Computed values

## YWN3 (space group Pm), at 300 K
r2SCAN results
ω at 50% κ_ph accumulation: 71 cm-1
ω at 90% κ_ph accumulation: 172 cm-1

## In4Bi2S9 (space group No. 11), T = 300 K
r2SCAN+rVV10 results
ω at 50% κ_ph accumulation: 40 cm-1
ω at 90% κ_ph accumulation: 144 cm-1

## Zn2HgO3 (space group No. 43), T = 300 K
r2SCAN results
ω at 50% κ_ph accumulation: 98 cm-1
ω at 90% κ_ph accumulation: 176 cm-1

## MgSb2F12 (space group C2), at 300 K
r2SCAN+rVV10 results
ω at 50% κ_ph accumulation: 51 cm-1
ω at 90% κ_ph accumulation: 188 cm-1

## MnO2H (space group No. 62), T = 300 K
r2SCAN+U results
ω at 50% κ_ph accumulation: 102 cm-1
ω at 90% κ_ph accumulation: 240 cm-1

## ZnPrSbO (space group No. 129), T = 600 K
r2SCAN results
ω at 50% κ_ph accumulation: 54 cm-1
ω at 90% κ_ph accumulation: 359 cm-1

## La3ScO6 (space group Cmc21), at 300 K
r2SCAN results
ω at 50% κ_ph accumulation: 47 cm-1
ω at 90% κ_ph accumulation: 161 cm-1

## Al3AgAs2Te2 (space group No. 115), T = 600 K
r2SCAN+rVV10 results
ω at 50% κ_ph accumulation: 68 cm-1
ω at 90% κ_ph accumulation: 188 cm-1